Simulation summary

With r²SCAN, we obtain for the KHf4Os3Au2(0 0 1) surface (space group #123) a work function Φ of 2.32 eV.

Calculations on the (105) surface of Mo2N (space group I41/amd) with r²SCAN yield a work function Φ of 3.83 eV. Measurements on Mo2N (phase not stated) find a work function of 5.33 eV.